## Li2Sb (P-62c)
r²SCAN results
density: 3.78 g/cm³
energy above competing phases: -7 meV/atom
cohesive energy: 2.56 eV/atom
states at Fermi level: 0.17 per eV per atom
expt.: density 3.79 g/cm³ (Mg2Ga type, directly measured density)

## Tl4Ge3Te5 (P1)
r2SCAN+rVV10 results
density: 7.01 g/cm³
energy above competing phases: 98 meV/atom
cohesive energy: 2.98 eV/atom

## NaLi2TaS4 (I-42m)
r²SCAN results
density: 3.08 g/cm³
cohesive energy: 4.35 eV/atom

## silver(I) selenite (P31m)
r2SCAN+rVV10 results
density: 5.60 g/cm³
energy above competing phases: 160 meV/atom
cohesive energy: 3.35 eV/atom
expt.: Ag2SeO3 (P21/c): density 5.93 g/cm³ (298 K)

## CaGa2AsH2 (P1)
r²SCAN results
density: 4.07 g/cm³
energy above competing phases: 52 meV/atom
cohesive energy: 3.01 eV/atom

## ZnSb2 (I41/amd)
r2SCAN+rVV10 results
density: 5.72 g/cm³
cohesive energy: 2.46 eV/atom
states at Fermi level: 0.069 per eV per atom

## LiPdH2 (P4/mmm)
r²SCAN results
density: 5.41 g/cm³
cohesive energy: 2.97 eV/atom
states at Fermi level: 0.108 per eV per atom

## As4Te5I2 (R-3m)
r2SCAN+D4 results
density: 5.84 g/cm³
energy above competing phases: 15 meV/atom